Calculated properties

pre-reaction complex of the gas-phase ligand exchange Rh(CH₃)F₅ + Al(CH₃)₃ → Rh(CH₃)₂F₄ + Al(CH₃)₂F, quartet | ωB97X-D3(BJ) | r(F–Al) for the extra bond linking the two reactants: 1.95 Å | MBO of the extra F–Al bond between the two reactants: 0.39 | Hirshfeld charge of the first reactant fragment: -0.12 e | net spin population on the first reactant fragment: 2.01